Simulation summary

At the r2SCAN+rVV10 level, the reaction Hf(NMe2)4 → Hf(NMe2)3* + NMe2* (Hf(NMe2)4 = tetrakis(dimethylamido)hafnium) at a full inhibitor layer of butanethiol (bound by BuSH → C4H9S* + H*; 0.8 per nm²) on bare a-HfO₂ (supercell area of 1.19 nm²) (remark: an unconfirmed saddle; one patch of a glass that a learned potential made) shows a Bader charge of the reacting O atom at the transition state of -1.35 e and a Bader charge of the reacting N atom at the transition state of -1.24 e.

According to optB88-vdW//r2SCAN+rVV10, the reaction O-H* + MoCl5 → O-MoCl4* + HCl at a full inhibitor layer of (dimethylamino)trimethylsilane (bound by SiMe3(NMe2) + H* → SiC3H9* + C2H7N; 2.5 per nm²) on α-cristobalite SiO₂(101) slab terminated by single silanols at a coverage of 4.9 nm⁻² (supercell area of 1.63 nm²) (remark: not checked against measurements) has a transition-state energy (relative to the separated reactants) of 1.31 eV, an activation barrier (from the adsorbed state) of 1.94 eV, a shift of the transition-state energy by the inhibitor (inhibited less uninhibited surface, each at its best site) of 2.34 eV, a reaction energy (from the separated reactants to the adsorbed products) of 0.80 eV and a reaction energy (from the separated reactants to the separated products) of 0.42 eV.

According to optB88-vdW//r2SCAN+rVV10, the reaction [C6H6N]* + Cu(dmap)2 → dmap* + [C6H6N]Cu(dmap) (Cu(dmap)2 = bis(1-dimethylamino-2-propoxo)copper) at a full inhibitor layer of aniline (bound by aniline → C6H6N* + ½ H2; 4.5 per nm²) on bare TiN(100) (1.78 nm² cell) (remark: not checked against measurements; from a constrained structure, not a true saddle; its electronic state is in doubt) has a transition-state energy (relative to the separated reactants) of 4.39 eV and an activation barrier (from the adsorbed state) of 5.37 eV.

According to r2SCAN+rVV10, the reaction Hf(NMe2)4 → C8H23HfN4* + H* (by C-H scission, on the surface's metal atoms; Hf(NMe2)4 = tetrakis(dimethylamido)hafnium) at a full inhibitor layer of aniline (bound by aniline → C6H6N* + ½ H2; 4.0 per nm²) on Ru(0001), with a quarter layer of O in hcp hollows (2×2) (1.76 nm² cell) (remark: not checked against measurements) has a transition-state energy (relative to the separated reactants) of 0.79 eV, an activation barrier (from the adsorbed state) of 1.51 eV and a shift of the transition-state energy by the inhibitor (inhibited less uninhibited surface, each at its best site) of 3.33 eV.

According to transition-state theory on rev-vdW-DF2//r2SCAN+rVV10, the reaction [C5H4N]* + Ru(PhEt)(Et-chd) → [C5H4N]Ru(PhEt)* + Et-chd (Ru(PhEt)(Et-chd) = (1-ethyl-1,4-cyclohexadiene)(ethylbenzene)ruthenium) at a full inhibitor layer of pyridine (bound by pyridine → C5H4N* + ½ H2; 4.7 per nm²), less one molecule per cell, on bare Cu(111) surface (A = 1.48 nm², P = 10 Pa) (remark: not checked against measurements; from a constrained structure, not a true saddle; with estimated vibrations) has a log10 of the net rate per site in s⁻¹, ignoring competing reactions (150 °C) of -24.3, a log10 of the net rate per site in s⁻¹, ignoring competing reactions (250 °C) of -19.6 and a log10 of the net rate per site in s⁻¹, ignoring competing reactions (350 °C) of -16.3.

According to optB88-vdW//r2SCAN+rVV10, the reaction Hf(NMe2)4 → Hf(NMe2)3* + NMe2* (Hf(NMe2)4 = tetrakis(dimethylamido)hafnium) at a full inhibitor layer of pentanenitrile (bound by BuCN → C5H8N* + ½ H2; 2.7 per nm²) on bare W(110) surface (supercell area of 1.48 nm²) (remark: not checked against measurements) has a transition-state energy (relative to the separated reactants) of 0.92 eV, an activation barrier (from the adsorbed state) of 2.00 eV, a shift of the transition-state energy by the inhibitor (inhibited less uninhibited surface, each at its best site) of 3.88 eV and a reaction energy (from the separated reactants to the adsorbed products) of 0.34 eV.